crystal; case; method; remark; ΔE of reaction with adsorbates at infinite separation [eV]
the reaction C2H2* → 2 CH* on Ru(0001) precovered with 3.9 O per nm²; 1.02 nm² cell; r2SCAN+rVV10//rev-vdW-DF2; not checked against measurements; 0.04
AlCl3* → AlCl2* + Cl* on Mo(321); -; r2SCAN+rVV10//rev-vdW-DF2; this method puts whole depositions too far uphill; -0.76